{"formula": "O-vacancy defect in amorphous Ga2O3", "case": "180-atom sample no. 4", "xc": "DD-PBE0 + transition-state theory with r²SCAN prefactors", "remark": "a learned potential made the glass; not checked against measurements; corrected for the glass's own relaxation; a lower path may be missing", "lg(D / cm² s⁻¹) at 100 °C, Fermi level at E_C, with trapping at charge 0": -44.1, "lg(D / cm² s⁻¹) at 200 °C, Fermi level at E_C, with trapping at charge 0": -34.7, "lg(D / cm² s⁻¹) at 300 °C, Fermi level at E_C, with trapping at charge 0": -28.6, "lg(D / cm² s⁻¹) at 400 °C, Fermi level at E_C, with trapping at charge 0": -24.2}